intermetallic Co4NiCu5 [Cm, #8] (+2.4% (100) biaxial strain, out-of-plane dimension fixed) was studied in PBEsol, where its average nearest-neighbour interatomic distance equals 2.438 Å, its shortest Ni–neighbor distance in the first coordination shell equals 2.453 Å and its distance from nickel to the furthest atom in its first coordination sphere equals 2.572 Å. Within r²SCAN, intermetallic V5Cr3 [P4/mmm, #123] (uniaxially strained by +2% along [110], zero transverse strain) is found to have an average nearest-neighbour interatomic distance of 2.491 Å, a shortest V–neighbor distance in the first coordination shell of 2.478 Å and a distance from vanadium to the furthest atom in its first coordination sphere of 3.019 Å. Within r²SCAN, calcium nickel arsenide (CaNi2As2) [P4/nmm, #129] (-4.5% (001) biaxial strain, out-of-plane dimension fixed) is found to have an average nearest-neighbour interatomic distance of 2.441 Å, a shortest Ni–neighbor distance in the first coordination shell of 2.278 Å and a distance from nickel to the furthest atom in its first coordination sphere of 2.344 Å. intermetallic Fe5Co2Ni [Cmm2, #35] (uniaxially strained by +2% along [100], zero transverse strain) was studied in PBEsol, where its average nearest-neighbour interatomic distance equals 2.424 Å, its shortest Fe–neighbor distance in the first coordination shell equals 2.423 Å and its distance from iron to the furthest atom in its first coordination sphere equals 2.458 Å. Within PBEsol, intermetallic SrCa2Pt9 [R-3m, #166] (lattice parameters set to SrCa2Ni9 values) is found to have an average nearest-neighbour interatomic distance of 2.537 Å and an average distance from the Pt site to its first coordination shell of 2.480 Å. Ga5N2PSb2 [R3m, #160] (lattice parameters set to Ga5N2PAs2 values) was studied in r²SCAN, where its average nearest-neighbour interatomic distance equals 2.130 Å and its mean distance between the antimony site and the 4 closest atoms equals 2.472 Å. Within r²SCAN, SrRhIrGe2 [I-4m2] (+1.5% biaxial strain in the (110) plane, other dimensions held) is found to have an average nearest-neighbour interatomic distance of 2.635 Å, a shortest Sr–neighbor distance in the first coordination shell of 3.319 Å and a distance from strontium to the furthest atom in its first coordination sphere of 3.470 Å. B20 cobalt monosilicide (+3% (110) biaxial strain, out-of-plane dimension fixed) was studied in r²SCAN, where its average nearest-neighbour interatomic distance equals 2.321 Å, its shortest Co–neighbor distance in the first coordination shell equals 2.309 Å and its distance from cobalt to the furthest atom in its first coordination sphere equals 2.780 Å. antiperovskite Ti3InN (+2.4% (111) biaxial strain, out-of-plane dimension fixed) was studied in r²SCAN, where its average nearest-neighbour interatomic distance equals 2.299 Å, its shortest Ti–neighbor distance in the first coordination shell equals 2.128 Å and its distance from titanium to the furthest atom in its first coordination sphere equals 2.128 Å. Within HSE06, zinc metagermanate ilmenite (+0.75% shear, axes [0001] and [1-100]) is found to have an average nearest-neighbour interatomic distance of 1.894 Å, a shortest O–neighbor distance in the first coordination shell of 1.867 Å and a distance from oxygen to the furthest atom in its first coordination sphere of 2.007 Å. MnP-type nickel germanide (+2% (001) biaxial strain, out-of-plane dimension fixed) was studied in r²SCAN, where its average nearest-neighbour interatomic distance equals 2.346 Å, its shortest Ni–neighbor distance in the first coordination shell equals 2.346 Å and its distance from nickel to the furthest atom in its first coordination sphere equals 2.845 Å. Within r²SCAN, Ti3N2O [C2/m, #12] (lattice parameters set to Ti3C2O values) is found to have an average nearest-neighbour interatomic distance of 2.107 Å and a mean distance between the nitrogen site and the 6 closest atoms of 2.113 Å. intermetallic Y6CuAuAl4 [I4/mmm, #139] (lattice parameters set to Sc6CuAuAl4 values) was studied in r²SCAN, where its average nearest-neighbour interatomic distance equals 2.896 Å and its average distance from the Y site to its first coordination shell equals 3.057 Å. manganese germanide (Mn3Ge) [P63/mmc, #194] (uniaxially strained by +2.4% along [1-100], zero transverse strain) was studied in PBEsol, where its average nearest-neighbour interatomic distance equals 2.484 Å, its shortest Mn–neighbor distance in the first coordination shell equals 2.447 Å and its distance from manganese to the furthest atom in its first coordination sphere equals 2.678 Å. Li6PO5I [F-43m, #216] (+3% (001) biaxial strain, out-of-plane dimension fixed) was studied in HSE06, where its average nearest-neighbour interatomic distance equals 1.891 Å, its shortest I–neighbor distance in the first coordination shell equals 3.020 Å and its distance from iodine to the furthest atom in its first coordination sphere equals 3.062 Å. Within PBEsol, manganese gallium silicide (Mn2Ga2Si) [P-3m1, #164] (-3% (0001) biaxial strain, out-of-plane dimension fixed) is found to have an average nearest-neighbour interatomic distance of 2.373 Å, a shortest Si–neighbor distance in the first coordination shell of 2.311 Å and a distance from silicon to the furthest atom in its first coordination sphere of 2.311 Å. ordered Cd0.5Zn0.5Se0.875Te0.125 [Pmm2, #25] (+1.5% shear, axes [001] and [100]) was studied in HSE06, where its average nearest-neighbour interatomic distance equals 2.536 Å, its shortest Te–neighbor distance in the first coordination shell equals 2.609 Å and its distance from tellurium to the furthest atom in its first coordination sphere equals 2.780 Å. rhenium molybdenum telluride (Re2MoTe6) [C2/m, #12] (lattice parameters set to Ta2MoTe6 values) was studied in r2SCAN+rVV10, where its average nearest-neighbour interatomic distance equals 2.662 Å and its mean distance between the rhenium site and the 8 closest atoms equals 2.859 Å. Within r²SCAN, titanium cobalt silicide (Ti3Co2Si3) [Cmcm, #63] (uniaxially strained by +2.4% along [010], zero transverse strain) is found to have an average nearest-neighbour interatomic distance of 2.369 Å, a shortest Co–neighbor distance in the first coordination shell of 2.217 Å and a distance from cobalt to the furthest atom in its first coordination sphere of 2.342 Å. Within PBEsol, strontium iron bismuth oxide (SrFeBi2O6) [R3, #146] (120-degree spiral spin configuration) is found to have an average nearest-neighbour interatomic distance of 2.125 Å. Within r²SCAN, intermetallic Ca2Pt2Hg [Immm, #71] (lattice parameters set to Ca2Pt2Zn values) is found to have an average nearest-neighbour interatomic distance of 2.750 Å and a mean distance between the mercury site and the 4 closest atoms of 2.633 Å. Ta2C [I4/mcm] (on the lattice of Mn2C) was studied in PBEsol, where its average nearest-neighbour interatomic distance equals 2.082 Å and its mean distance between the tantalum site and the 4 closest atoms equals 2.082 Å. CdAl2C [P63/mmc] (on the lattice of GaAl2C) was studied in r²SCAN, where its average nearest-neighbour interatomic distance equals 2.246 Å and its mean distance between the cadmium site and the 12 closest atoms equals 2.970 Å. SnO2 (stannic oxide) [I4/m, #87] (lattice parameters set to PbO2 values) was studied in r²SCAN, where its average nearest-neighbour interatomic distance equals 2.123 Å and its mean distance between the tin site and the 6 closest atoms equals 2.159 Å.